Calculated properties

compound; case; theory; isotropic hyperfine parameter A_iso of ¹⁴N [MHz]; ¹⁴N anisotropic hyperfine constant b (A∥ = a + 2b) [MHz]; ¹⁴N NQCC [MHz]; electric field gradient asymmetry parameter; spin density integrated over the atom's Voronoi cell [electrons]; s-projected spin magnetization within the atom's PAW sphere [electrons]
aluminum nitride AlN; calcium replacing aluminum neighboring boron replacing aluminum (Ca(Al)–B(Al)), charge 0, spin 1/2, about Cs symmetry, nucleus: N with 3 Al at 1.91 to 1.92 Å, with the most spin; HSE06 hybrid DFT; 25.1; 37.1; 5.65; 0.05; 0.823; 0.019